Computed values

Compound	Symmetry	Theory	Result
C$_{7}$H$_{5}$BiMoO$_{2}$	#15	r²SCAN+rVV10	atomic volume 12.5 Å³ per atom
AlZnPt$_{2}$Sr	#119	r²SCAN	density of states at the Fermi energy 0.38 per eV per atom
BiAu$_{5}$Sr$_{6}$	#65	r²SCAN	absorption cross section per unit volume of a small sphere in water from 400 to 700 nm 32 μm²/μm³; absorption cross section per unit volume of a small sphere in water from 700 to 1350 nm 7.8 μm²/μm³
Hg$_{4}$Se$_{3}$S	#31	r²SCAN+rVV10	⟨q$_{Bader}$⟩(Hg) 0.48 e; ⟨q$_{Bader}$⟩(Se) -0.44 e; ⟨q$_{Bader}$⟩(S) -0.58 e